{"formula": "non-crystalline In–Ga–Zn oxide with [In]:[Ga]:[Zn] = 4:2:3", "case": "O atom (bonded to 1 In, 1 Ga and 1 Zn; 2.79 Å from the defect) at an O vacancy (charge 0; the missing O was bonded to 2 In, 1 Ga and 1 Zn; nearest metals In at 1.7 Å, Zn at 1.9 Å, In at 2.5 Å, Ga at 2.6 Å and Zn at 3.5 Å)", "xc": "LAK on r²SCAN geometries", "remark": "such values missed their lab check; a learned potential made the glass; it may ionize in a larger cell", "C_Q (e²qQ/h) of ¹⁷O [MHz]": 4.93}
{"formula": "ruthenium (0001) surface with a quarter monolayer of oxygen adsorbed at hcp sites in a (2×2) pattern", "case": "reaction Pt(MeCp)Me3 → C9H15Pt* + H* (dissociative adsorption), slab model with a 1.01 nm² lateral cell", "xc": "transition-state theory on r²SCAN+rVV10", "remark": "this method missed its lab check on barriers", "log10(k/s⁻¹) from the adsorbed state at 100 °C": 2.1, "log10(k/s⁻¹) from the adsorbed state at 200 °C": 4.3, "log10(k/s⁻¹) from the adsorbed state at 300 °C": 5.7, "log10(k/s⁻¹) from the adsorbed state at 400 °C": 6.7}
{"formula": "amorphous InGaO_x (In/Ga = 1/1)", "case": "O atom (bonded to 2 In and 1 Ga; 2.37 Å from the defect) at an O vacancy holding one H (charge +1; as H on metal; the missing O was bonded to 4 In; nearest metals In at 2.2 Å, In at 2.3 Å, In at 2.4 Å, In at 2.5 Å and In at 3.7 Å)", "xc": "r²SCAN", "remark": "not checked against measurements; a learned potential made the glass; without the cell's charged background, about 0.2 eV higher per unit of positive charge; with the core hole its sign may differ", "initial-state O 1s core-level shift (CLS) from the mean O binding energy in the defect-free film [eV]": -0.28, "initial-state O 1s core-level binding energy shift relative to the same atom in the defect-free structure [eV]": 0.10}
{"formula": "non-crystalline In–Ga–Zn oxide with [In]:[Ga]:[Zn] = 1:1:2", "case": "O atom (neighbours Zn at 1.88 Å (which has 3 O), Zn at 1.95 Å (4 O), In at 2.17 Å (6 O); H at 2.28 Å; 2.28 Å from the defect) with the most spin in its sphere at interstitial H (charge 0; as H on metal; nearest metals Zn at 1.7 Å, Zn at 2.0 Å, Ga at 2.6 Å, Ga at 3.3 Å and In at 3.3 Å)", "xc": "r²SCAN", "remark": "a learned potential made the glass; the structure isn't a minimum in HSE06; this form is never the stable one in HSE06", "s-orbital spin population in the atom's PAW sphere [electrons]": 0.005, "spin-up minus spin-down p occupancy of the atom's PAW sphere [electrons]": 0.261}
{"formula": "a free-standing (100) film of 6 cation layers cut from polar orthorhombic (Pca21) HfO2", "case": "polar axis c, with 2 × (O replaced by NH) on each face per 25 Å² cell", "xc": "r²SCAN+rVV10", "remark": "not checked against measurements; sensitive to the arrangement of H; the k-mesh can miss a band edge", "ionization energy averaged over both surfaces [eV]": 5.44, "EA (average of both surfaces) [eV]": 1.98, "theoretical band gap (counting any surface states) [eV]": 3.45}
{"formula": "CCHCHCHCCCH2CO* → CH2CCCHCHCHC* + CO* on Rh(211)", "xc": "RPBE//rev-vdW-DF2", "reaction barrier measured from the adsorbed reactant [eV]": 0.12}
{"formula": "a regular Zn-O bond near the interface of amorphous Al2O3 on amorphous InGa3Zn2O8", "case": "0.5 Å into the amorphous InGa3Zn2O8 from interface 2, total charge 0, reaction: Zn-O + H2 → Zn-H + H-O", "xc": "HISS", "remark": "one path at one site in one model; the H2 is bound to the site; the start is hardly a minimum; not checked against measurements", "forward reaction barrier [eV]": 0.03, "reaction energy ΔEr (EFS − EIS) [eV]": -0.25}
{"formula": "cyclo[C(CH2CH3)(SiH)CHCHCHCH]* ⟶ cyclo[C(CH2CH3)(Si)CHCHCHCH]* + H* on NiSi2(111) with Si termination", "xc": "RPBE//rev-vdW-DF2", "remark": "not checked against measurements", "surface reaction energy ΔE, each adsorbate in its own cell [eV]": 0.12}
{"formula": "Mo(NH3)(OH) adsorbed on Mo/N-terminated β-Mo2N(001)", "xc": "optB88-vdW//rev-vdW-DF2", "remark": "the same calculation in rev-vdW-DF2 missed its lab check", "ΔEf [Mo(s), NH3(g), H2O(g), H2(g) reference] [eV]": -1.04}
{"formula": "zinc-blende GaAs", "sg": "F-43m", "case": "Br on As's site, charge +2, no free-carrier scattering", "xc": "HSE06 (partly with r²SCAN force constants) + T-matrix and Boltzmann transport", "remark": "the same calculation in r2SCAN missed its lab check on dopants that give free carriers; the defect's scattering is probably a little low", "phonon thermal conductivity at room temperature and a defect density of 1 × 10¹⁷ cm⁻³ [W m⁻¹ K⁻¹]": 46.1, "κL at room temperature with 1 × 10¹⁸ defects/cm³ [W m⁻¹ K⁻¹]": 45.6, "κph (T = 300 K, n_def = 1 × 10¹⁹ cm⁻³) [W m⁻¹ K⁻¹]": 41.3, "kph (300 K, defect conc. 1e20 cm⁻³) [W m⁻¹ K⁻¹]": 25.5, "kL (300 K, defect conc. 1e21 cm⁻³) [W m⁻¹ K⁻¹]": 10.0}
{"formula": "the reaction SiBrI* → SiBr* + I* on Si-terminated C54-TiSi2(111)", "xc": "optB88-vdW//rev-vdW-DF2", "remark": "not checked against measurements", "surface reaction energy ΔE, each adsorbate in its own cell [eV]": -0.04}
{"formula": "TiO2 in the rutile structure with Be on 1 of the Ti sites and 1 O site left vacant in 12 formula units", "case": "configuration: lowest energy found, geometry: stress-free, space group: P1, axes: ideal rutile with a ≤ b, single domain, 0 K, fixed strain", "xc": "GGA-PBEsol", "remark": "the same calculation in r2SCAN+rVV10 missed its lab check; a very soft mode makes the permittivity uncertain along one axis; the cell is polar, so this may be a frozen ferroelectric's response; undoped rutile TiO2 comes out much too soft", "Tr(ε_static)/3": 151, "static dielectric constant along a": 98.1, "static permittivity εb": 95.0, "static k value in the c direction": 260}
{"formula": "dissociative ionization of gaseous SbF by electron impact to form Sb⁺ + F + 2 e⁻", "xc": "PBE0-D3(BJ)//ωB97X-D3(BJ)", "remark": "not checked against measurements; an atom's spin-orbit lowering may be too small", "thermodynamic threshold (T = 0 K) [eV]": 12.81}
{"formula": "ZnGaInO4", "sg": "P2/m, #10", "case": "pair made of F at an interstitial site and F at an interstitial site (F_i–F_i), Ga and Zn ordered in rows, charge -1, spin 1/2, about Cs symmetry, nucleus: In with 6 O at 2.14 to 2.24 Å, 3.12 Å from the atom with the most spin", "xc": "HSE", "remark": "this charge is never the stable one; the isotropic part lacks core polarization", "¹¹⁵In isotropic hyperfine constant [MHz]": -17.4, "anisotropic ¹¹⁵In hyperfine interaction constant b (A∥ = a + 2b) [MHz]": -0.62}
{"formula": "gas-phase dissociative electron attachment e⁻ + AlMe2(OH2) → AlMe(OH2)⁻ (as loosely held pieces) + CH3", "xc": "r²SCAN-D4//ωB97X-D3(BJ)", "remark": "not checked against measurements", "thermodynamic threshold (T = 0 K) [eV]": 2.04}
{"formula": "pristine Mo(110)", "case": "reaction MoO2Cl2 → MoO2Cl* + Cl* at a full inhibitor layer of 1,3-dimethylimidazol-2-ylidene (bound by IMe → C5H7N2* + ½ H2; 2.6 per nm²), 1.54 nm² of surface per supercell", "xc": "rev-vdW-DF2//r²SCAN+rVV10", "remark": "not checked against measurements; the inhibitors move aside, over an unknown barrier", "ΔE, separated reactants → adsorbed products [eV]": -3.13}
{"formula": "hydroxylated monoclinic ZrO2(-111) with 4.5 bridging OH nm⁻²", "case": "dimethylbis(methylcyclopentadienyl)hafnium adsorbed, 1.33 nm² of surface per supercell", "xc": "transition-state theory on ωB97M-V//r²SCAN+rVV10", "remark": "not checked against measurements", "Arrhenius E_des for intact molecular desorption at 250 °C [eV]": 1.13, "log10 of the molecular desorption rate constant in s⁻¹ at 150 °C": 4.4, "log10 of the molecular desorption rate constant in s⁻¹ at 250 °C": 7.0, "log10 of the molecular desorption rate constant in s⁻¹ at 350 °C": 8.7, "log10 of the molecular desorption rate constant in s⁻¹ at 450 °C": 10.0}
{"formula": "La on Ru's site in a stack of amorphous HfO2 between Ru(0001) electrodes", "case": "1.0 angstrom from the electrode's outer atomic plane at interface no. 1, bonding partners 1 Hf and 9 Ru, 10.5×10¹³ per square centimetre", "xc": "r²SCAN", "remark": "one site in one model; the defect moves or rebonds away from this site", "shortest bond distance from the La atom, to a neighboring O [Å]": 2.46, "net atomic charge of La from Bader analysis [e]": 1.46}
{"formula": "gaseous As(SiH3)⁻", "case": "doublet, anion of: (silyl)arsenic", "xc": "ωB97X-D3(BJ)", "As–Si distance [Å]": 2.280}
{"formula": "isolated system of one neutral helium atom and one neutral titanium atom", "case": "lowest potential curve found, separated-atom asymptote set to zero", "xc": "scalar-relativistic r²SCAN", "remark": "not checked against measurements; r2SCAN's free Ti atom has a configuration that isn't the lowest in CCSD(T)", "interaction energy at a separation of 0.45 Å [eV]": 174.6, "interaction energy at a separation of 0.5 Å [eV]": 130.0, "interaction energy at a separation of 0.6 Å [eV]": 77.02, "interaction energy at a separation of 0.7 Å [eV]": 48.85, "interaction energy at a separation of 0.8 Å [eV]": 32.10, "interaction energy at a separation of 0.9 Å [eV]": 21.26}
{"formula": "aqueous [Cu(HS)(H2O)4]⁺", "case": "square pyramidal, doublet; ligand, in any protonation state: sulfide", "xc": "ωB97M-V/SMD//B3LYP-D4 with no outer waters", "intrinsic atomic orbital partial charge on copper [e]": 1.30, "IAO charge on the HS ligand [e]": -0.61, "mean IAO charge of the aqua ligands [e]": 0.08, "net atomic charge of the most positive H from IAO population analysis [e]": 0.438, "spin population on Cu": 0.66}
{"formula": "threefold-coordinated Ge with a dangling bond, bonded to two Ge and one Si, near the interface of SiO2 on strain-relaxed Si0.25Ge0.75(001)", "case": "0.5 Å into the Si0.25Ge0.75 from interface 2, total charge +1, reaction: Ge-H + H in a bond of the channel → bare Ge + H2", "xc": "HSE", "remark": "one path at one site in one model; this method missed its lab check", "saddle-point energy referenced to the lone neutral dangling bond, a free H2 molecule and a hole at the Si0.25Ge0.75 VBM [eV]": 1.13, "product-state energy referenced to the neutral dangling bond alone, gaseous H2 and a hole at the valence band edge of Si0.25Ge0.75 [eV]": 0.36}
{"formula": "surface reaction CH3CH2C(O)CCHCHCH(ads) + O(ads) → CH3CH2C(O)CCHCHC(ads) + OH(ads) on Co(0001)", "xc": "harmonic transition-state theory on r²SCAN+rVV10//rev-vdW-DF2", "remark": "the same calculation in rev-vdW-DF2 missed its lab check on barriers; its magnetic state may differ from rev-vdW-DF2's", "base-10 logarithm of the per-site reverse rate constant in s⁻¹ at 300 °C and unit coverages": 5.4}
{"formula": "(101)-oriented RhSi surface", "sg": "Pnma, #62", "case": "outer planes as cut: Si/Rh2/Rh2/Si at depths of 0.0/0.2/1.9/2.2 Å, axes: 5.6 × 3.1 × 6.4 Å", "xc": "RPBE//rev-vdW-DF2", "remark": "not checked against measurements", "surface energy per unit area (at mid-range chemical potentials) [J m-2]": 2.27}
{"formula": "one Fe atom on free-standing monolayer h-BN with a 21.8° tilt boundary of pentagons and heptagons, with B-B bonds", "case": "where it lands from above", "xc": "r²SCAN+rVV10", "remark": "this method missed its lab check", "height above the mid-plane of the sheet [Å]": 1.83}
{"formula": "dissociative electron attachment to gas-phase SbOCl2 yielding O⁻ and SbCl2", "xc": "ωB97M-V//ωB97X-D3(BJ)", "remark": "not checked against measurements", "thermodynamic threshold (T = 0 K) [eV]": 1.47}
{"formula": "Re adatom on free-standing 1L 1H-WSe2 with one V_W point defect", "xc": "RPBE on r²SCAN+rVV10 geometries", "remark": "the same calculation in r2SCAN+rVV10 missed its lab check; a second code binds it more weakly", "maximum binding energy over all sites, relative to the free atom (positive = bound) [eV]": 10.62}
{"formula": "γ-ZrH", "sg": "P42/mmc, #131", "case": "crystal structure from r2SCAN", "xc": "r²SCAN+SOC", "ρ₀λ product along a (constant mean free path approximation) [×10⁻¹⁶ Ω m²]": 20.6, "ρ₀λ product along c (constant mean free path approximation) [×10⁻¹⁶ Ω m²]": 8.53, "ρλ (constant λ, from direction-averaged σ) [×10⁻¹⁶ Ω m²]": 14.0}
{"formula": "In3AlAs4", "sg": "P-43m", "case": "Cu on In's site, an ordered alloy, in the growth that favours it most, with chemical potentials relative to the elements of 0 eV for Cu and -0.72 eV for In", "xc": "r²SCAN+rVV10 with HSE06 band edges", "remark": "the defect may not keep this charge in a larger cell; not checked against measurements", "charge-state +2 formation energy (EF at the VB maximum) [eV]": 2.58, "charge-state +1 formation energy (EF at the VB maximum) [eV]": 2.05}
{"formula": "non-crystalline In–Ga–Zn oxide with [In]:[Ga]:[Zn] = 5:1:6", "case": "In atom (bonded to 5 O; 3.09 Å from the defect) at interstitial H (charge -1; as a hydroxyl; nearest metals Zn at 2.3 Å, In at 2.6 Å, In at 2.8 Å, Zn at 2.9 Å and In at 2.9 Å)", "xc": "r²SCAN", "remark": "such values missed their lab check, which had only other elements; a learned potential made the glass; it may ionize in a larger cell; metals trap two of the electrons, and in HSE06 such forms are almost never as stable as charge +1; the sign means little, as η is near 1", "¹¹⁵In quadrupolar coupling constant C_Q [MHz]": 252, "EFG tensor asymmetry": 0.97}
{"formula": "dried amorphous SiO2, with strained, exposed Si and 1.4 free OH per nm²", "case": "C atom (in C3H7O; bonded to 3 H and C; one of 2 alike) of reacted iPrOH (split into C3H7O (on Si) and H (on O)), coverage 0.69 per nm²", "xc": "PBEsol ΔSCF on r²SCAN+rVV10 geometries", "remark": "not checked against measurements; one small patch, and a learned potential made the glass; the surface is metastable, as it has a lower form; other products may be lower", "core-level C 1s binding-energy shift (relative to C bonded to 3 H and C in gaseous iPrOH) [eV]": -0.38}
{"formula": "sinoite (Si2ON2)", "case": "substitutional K impurity at the Si site (K_Si)", "xc": "r²SCAN", "d_min(K–O), q = +2 [Å]": 2.40, "K displacement from the ideal lattice site, charge state +2 [Å]": 2.55, "d_min(K–O), q = +1 [Å]": 2.38, "K displacement from the ideal lattice site, charge state +1 [Å]": 2.29, "d_min(K–O), q = -1 [Å]": 2.32, "K displacement from the ideal lattice site, charge state -1 [Å]": 2.39}